| crystal | symmetry | case | method | remark | E_f [eV] |
|---|---|---|---|---|---|
| triclinic Mo2Hf2C3 | P-1, No. 2 | neutral Hf self-interstitial, 35-atom cell, from the pure elements | PET-MAD-S 1.6 (machine-learned potential) | - | 6.4 |
| hexagonal Ga3Y10Sb3 | P-62m, No. 189 | neutral Ga self-interstitial, 32-atom cell, from the pure elements | MACE-MPA-0 (machine-learned potential) | - | -0.4 |
| trigonal Ga6Au3Sr2 | P31m, No. 157 | neutral Au vacancy, 33-atom cell, from the pure elements | r2SCAN+SOC | doubtful: it includes the strain energy of another functional's geometry | 1.5 |
| rhombohedral NiPd3Sb8 | R-3, No. 148 | neutral Sb self-interstitial, 24-atom cell, from the pure elements | HSE | doubtful: it includes the strain energy of another functional's geometry | 2.2 |
| orthorhombic Bi3In13 | Amm2, No. 38 | neutral H interstitial, 32-atom cell, Bi-rich | GGA-PBEsol | - | 0.6 |
| tetragonal NbCa6O8 | I4/mmm, No. 139 | neutral C interstitial, 30-atom cell, from the pure elements | r²SCAN | - | 1.0 |
| monoclinic Sn2Tl2S3 | C2/c, No. 15 | neutral S vacancy (2-fold site), 28-atom cell, from the pure elements | HSE | doubtful: it includes the strain energy of another functional's geometry | 2.0 |
| tetragonal IrTi3O | I4/mcm, No. 140 | neutral H interstitial, 30-atom cell, from the pure elements | DFT-LDA | doubtful: it includes the strain energy of another functional's geometry | -0.4 |
| Mg2Cd5STe6 | Cm | neutral Cd vacancy (site 5 of 5), 28-atom cell, from the pure elements | r2SCAN+D4 | doubtful: it includes the strain energy of another functional's geometry | 3.4 |
| rhombohedral AlPdSrBa | R3m, No. 160 | neutral Al antisite on the Pd site, 28-atom cell, from the pure elements | optB88-vdW | doubtful: it includes the strain energy of another functional's geometry | 1.1 |
| In7GaP4As4 | R3m | neutral P interstitial, 48-atom cell, from the pure elements | vdW-DF | doubtful: it includes the strain energy of another functional's geometry | 3.3 |
| monoclinic CrVTi4N6 | C2/m, No. 12 | neutral Ti vacancy (site 2 of 2), 24-atom cell, from the pure elements | SevenNet-0 (machine-learned potential) | - | 3.5 |
| monoclinic Ba2SiS4 | P21/m, No. 11 | neutral S antisite on the Si site, 28-atom cell, from the pure elements | AM05 | doubtful: it includes the strain energy of another functional's geometry | 4.3 |
| Mn12Ge5 | R32 | neutral Ge vacancy (11-fold site), 34-atom cell, Mn-rich | PET-OMat-S (machine-learned potential) | - | 1.6 |
| orthorhombic Pb5Mg3S8 | Amm2, No. 38 | neutral S vacancy (site 2 of 6), 32-atom cell, from the pure elements | r2SCAN+rVV10 | - | 3.1 |
| tetragonal AlIn7Ba2 | P-4m2, No. 115 | neutral Ba vacancy, 30-atom cell, from the pure elements | r²SCAN | - | 3.1 |
| hexagonal Pd7Pt2 | P-62m, No. 189 | neutral Pt vacancy, 27-atom cell, Pd-rich | r²SCAN | - | 1.4 |
| orthorhombic La3B4 | Immm, No. 71 | neutral B vacancy (site 2 of 2), 35-atom cell, B-rich | HSE | doubtful: it includes the strain energy of another functional's geometry | 3.1 |
| trigonal GaSnNaF6 | P312, No. 149 | neutral F self-interstitial, 27-atom cell, from the pure elements | SevenNet-0 (machine-learned potential) | - | -1.5 |
| triclinic Ge5S2SeTe2 | P1, No. 1 | neutral Ge vacancy (site 4 of 5), 50-atom cell, from the pure elements | r²SCAN | doubtful: it includes the strain energy of another functional's geometry | -0.7 |
| tetragonal ZnNi9Ti2 | P4/mmm, No. 123 | neutral Ni antisite on the Zn site, 48-atom cell, from the pure elements | PET-OMat-S (machine-learned potential) | - | 0.9 |
| HfTaW2Si2 | Fmm2 | neutral Ta-on-W antisite, 36-atom cell, from the pure elements | PET-MAD-S 1.6 (machine-learned potential) | - | -0.7 |
| monoclinic La3PSe2 | C2/m, No. 12 | neutral Se antisite on the P site, 36-atom cell, from the pure elements | PET-OMat-S (machine-learned potential) | - | -0.5 |
| monoclinic Cu3KSe2 | C2/m, No. 12 | neutral Se vacancy (4-fold site), 36-atom cell, from the pure elements | rVV10 | doubtful: it includes the strain energy of another functional's geometry | 1.5 |